Computed values

| compound | symmetry | system | functional | distance from the Sn atom to its nearest neighbour, Se (charge +2) [Å] | displacement of the Sn atom from the lattice site (charge +2) [Å] | distance from the Sn atom to its nearest neighbour, Se (charge +1) [Å] | displacement of the Sn atom from the lattice site (charge +1) [Å] | distance from the Sn atom to its nearest neighbour, Se (charge 0) [Å] | displacement of the Sn atom from the lattice site (charge 0) [Å] |
|---|---|---|---|---|---|---|---|---|---|
| cubic ordered Mg0.125Zn0.875Se | F-43m | Sn atom occupying a Zn lattice site, chemically ordered alloy, 4b site, 4 Se neighbors, mean bond length 2.47 Å | DD-RSH-CAM | 2.55 | 0.01 | 2.67 | 0.03 | 2.76 | 0.40 |